First-principles data

r2SCAN gives Co2 Ge1 Pt2 Si1 (P4mm, No. 99) a D(E$_F$) of 0.50 per eV per atom.